Simulation summary

crystal, space group, case, functional, remark, result
RaP2O6, P-31m, -, DFT (LDA), doubtful: it includes the strain energy of another functional's geometry, ΔHf -2.70 eV per atom
KAlS2, I-42d, -, PET-OMAD-S+D3(BJ) (machine-learned potential), -, "elastic constant C44 16.08 GPa; νH 0.329; longitudinal sound velocity vl (polycrystalline) 4.898 km/s; speed of sound (shear waves, polycrystal) 2.473 km/s; Debye characteristic temperature from elastic data 289.2 K"
fcc Ir, -, +1.6% uniaxial strain along [110], MEAM (force field), -, total energy per atom referenced to zero strain 6.199 meV atom⁻¹; longitudinal stress in uniaxial tension (+) or compression (−) 8.563 GPa
LaCuPdIn, R3m, -, DFT-PBEsol, -, "elastic constant C13 51.02 GPa; elastic constant C33 76.68 GPa; elastic constant C44 30.63 GPa; isotropically averaged Drude plasma energy 4.866 eV; ħω_p,ab 5.552 eV; free-carrier plasma energy in the c direction 3.065 eV"
CaCuF6, R-3, -0.8% biaxial strain in the (0001) plane, DFT-PBEsol, -, lowest zone-center optical phonon frequency (negative if imaginary) 107.6 1/cm
MgPbSeS, P1, -, DFT-PBEsol, doubtful: it relaxed to a cell whose proportions differ from the given one's by over 8%, "speed of sound (shear waves, polycrystal) 1.493 km/s; Debye characteristic temperature from elastic data 169.8 K"
V4AuCuC2, P-6m2, -, PET-MAD-S 1.6 (machine-learned potential), -, GH 77.84 GPa; Young's modulus E in the Hill approximation 202.8 GPa; elastic constant C11 290.7 GPa; elastic constant C12 102.9 GPa; elastic constant C13 120.2 GPa; elastic constant C33 271.4 GPa
Nb2WB6, R-3m, -, rev-vdW-DF2, -, DOS within ~0.2 eV of EF 0.409 states/eV per atom